Computed values

With HSE06@PBE, we obtain for Hf3Si3N8 (Imm2) (at 16 GPa) a calculated E<sub>gap</sub> of 2.91 eV. With r2SCAN meta-GGA, we obtain for W2N (P42/mnm) a DOS near E<sub>F</sub> (about ±0.2 eV) of 0.561 states/eV per atom. With DFT (PBEsol), we obtain for AuPtNb<sub>6</sub> (Pm-3) (ε<sub>biax</sub> = -1.6% in the (001) plane) a DOS near E<sub>F</sub> (about ±0.2 eV) of 1.166 states/eV per atom. Calculations on In<sub>2</sub>CuLiSe<sub>4</sub> (I-4) ((001) biaxial strain, ε<sub>∥</sub> = -1.5%, ε<sub>⊥</sub> = 0) with MS2 yield a directional harmonic mean hole mass ⟨1/m<sub>h</sub>*⟩⁻¹ of 0.319 m_e. Calculations on a sheet of Ge2CO2 (+1.5% biaxial strain in its plane) with PBE+D3(BJ) yield a calculated lowest direct bandgap of 1.656 eV. With r2SCAN meta-GGA, we obtain for MgZnO2 (P-3m1) an a-axis length of 2.996 Å, a lattice parameter c of 14.68 Å, a mass density of 5.312 g/cm^3, an average nearest-neighbor distance of 2.113 Å, a d<sub>min</sub>(Mg–first shell) of 2.097 Å and a largest Mg–ligand distance in the first coordination shell of 2.112 Å. With DFT (PBE), we obtain for ordered Mg<sub>0.375</sub>Zn<sub>0.625</sub>S<sub>0.125</sub>Se<sub>0.875</sub> (Pm) a directional harmonic mean hole mass ⟨1/m<sub>h</sub>*⟩⁻¹ of 0.348 m_e. With r2SCAN meta-GGA, we obtain for Ti<sub>6</sub>CN<sub>5</sub> (C2/m) ((100) biaxial strain, ε<sub>∥</sub> = +2%, ε<sub>⊥</sub> = 0) a DOS near E<sub>F</sub> (about ±0.4 eV) of 0.366 states/eV per atom, an E(ε) − E(0) of 15.45 meV/atom and an average in-plane normal stress (+ tensile, − compressive) of 12.74 GPa. With DFT (PBE), we obtain for ordered GaP<sub>0.25</sub>As<sub>0.25</sub>Sb<sub>0.5</sub> (Pm) a d<sub>min</sub>(P–first shell) of 2.395 Å and a largest P–ligand distance in the first coordination shell of 2.471 Å. With r2SCAN meta-GGA, we obtain for NiAu2AgSn4 (P2/m) (remark: doubtful: it includes the strain energy of another functional's geometry) a ΔH<sub>f</sub> of -0.11 eV atom⁻¹. With DFT (PBEsol), we obtain for ordered Ge<sub>0.125</sub>Si<sub>0.875</sub> (Amm2) a mean atomic volume of 20.4 Å^3/atom. With PBE+D3(BJ), we obtain for Al2B2N3Sb (Pmm2) a mass density of 3.644 g/cm^3, an average nearest-neighbor distance of 1.719 Å, an a-axis length of 3.060 Å, a b lattice parameter of 6.457 Å, a lattice parameter c of 5.520 Å and an avg. NN distance at the Sb site (3 neighbors) of 2.084 Å. Calculations on Pb4C3Ge (Amm2) (+1% uniaxial strain along [001]) with revPBE+D3(BJ) yield a calculated E<sub>gap</sub> of 0.00 eV. Calculations on ordered Ge<sub>0.25</sub>Si<sub>0.75</sub>O<sub>2</sub> (C2/m) (uniaxial strain ε = +2% along [001]) with DFT (PBEsol) yield an a-axis length of 8.444 Å, a b lattice parameter of 5.474 Å, a lattice parameter c of 4.355 Å, a mass density of 4.700 g/cm^3, an average nearest-neighbor distance of 1.785 Å and a d<sub>min</sub>(Ge–first shell) of 1.867 Å. Calculations on ordered In<sub>0.5</sub>Ga<sub>0.5</sub>N (Pmc2<sub>1</sub>) (uniaxial strain ε = +0.75% along [010]) with DFT (PBEsol) yield a largest N–ligand distance in the first coordination shell of 2.171 Å and an avg. transverse strain ε<sub>T</sub> of -0.226 %. Calculations on V<sub>5</sub>C<sub>2</sub>N<sub>3</sub> (R-3m) with DFT (PBE) yield a ΔH<sub>f</sub> of -0.79 eV atom⁻¹. With r2SCAN meta-GGA, we obtain for ordered InTe<sub>0.125</sub>S<sub>0.125</sub>Se<sub>0.75</sub> (Cm) (ε<sub>biax</sub> = -0.8% in the (100) plane) a directional harmonic mean hole mass ⟨1/m<sub>h</sub>*⟩⁻¹ of 0.261 m_e. With GFN1-xTB (tight binding), we obtain for GeSi3 (P3m1) (-1% biaxial strain in the (10-10) plane) a mean atomic volume of 22.3 Å^3/atom. With HSE03, we obtain for ordered Ga<sub>0.75</sub>Al<sub>0.25</sub>As (Amm2) a calculated lowest direct bandgap of 1.078 eV. In the lab, Ga0.75Al0.25As (alloy, F-43m) shows a band gap of 1.81 eV (film, 300 K, direct, reflectivity). Calculations on ordered Ga<sub>0.5</sub>Al<sub>0.5</sub>As (C2) with DFT (PBE) yield a mean atomic volume of 23.7 Å^3/atom. With DFT (PBEsol), we obtain for hcp Zn (P63/mmc) (+0.75% biaxial strain in the (11-20) plane) (remark: without LO-TO splitting) a highest Γ-point phonon frequency of 153 1/cm. In the lab, unstrained Zn (hcp, P63/mmc) shows a highest zone-centre phonon of 4.57 THz, or 152 cm⁻¹ (80 K, Γ3+ mode). With mBJ, we obtain for TiMgO<sub>3</sub> (R3m) a directional harmonic mean hole mass ⟨1/m<sub>h</sub>*⟩⁻¹ of 1.681 m_e. With r2SCAN meta-GGA, we obtain for SnRh<sub>2</sub>Ir (I4/mmm) (uniaxial strain ε = +2.4% along [001]) an a-axis length of 3.955 Å, a lattice parameter c of 7.879 Å, a mass density of 13.92 g/cm^3, an average nearest-neighbor distance of 2.791 Å, a d<sub>min</sub>(Rh–first shell) of 2.791 Å and a largest Rh–ligand distance in the first coordination shell of 2.797 Å. Calculations on cubic Rb2KInF6 with DFT (PBE) yield a conduction-band effective mass of 0.56 m_e. Calculations on InCuPd<sub>2</sub> (P3m1) (in the Ag<sub>2</sub>CuIn lattice) with DFT (PBEsol) yield a calculated E<sub>gap</sub> of 0.00 eV. With rev-vdW-DF2, we obtain for Ge4STe3 (Pm) (+0.75% biaxial strain in the (001) plane) a mean atomic volume of 26.8 Å^3/atom. Calculations on TiSiO<sub>4</sub> (Cmmm) with rigid-ion Morse (force field) yield a lowest optical phonon frequency at Γ (imaginary shown as negative) of 37.97 1/cm. Calculations on MnBi (P63/mmc) with LAK yield a total magnetic moment per atom of 1.91 Bohr magnetons per atom. When it is measured, the saturation moment per atom is 1.9 μB (NiAs type). Calculations on Pd<sub>3</sub>PtGe<sub>2</sub>Ga<sub>2</sub> (Pm) (in the Pd<sub>3</sub>PtGe<sub>2</sub>Si<sub>2</sub> lattice) with vdW-DF yield an electronic density of states at the Fermi level N(E<sub>F</sub>) of 0.307 states/eV per atom. With r2SCAN meta-GGA, we obtain for PbSiGe<sub>2</sub> (P1) (ordering with P1 symmetry, 58% of pairs unlike) a ΔH<sub>f</sub> of 0.20 eV atom⁻¹. Calculations on ScYBN<sub>3</sub> (I4mm) with PET-OMAD-S (machine-learned potential) yield a ΔH<sub>f</sub> of -0.80 eV atom⁻¹. With HSE06 hybrid DFT, we obtain for ordered CuCl<sub>0.2</sub>Br<sub>0.8</sub> (I4/mmm) a calculated lowest direct bandgap of 3.102 eV.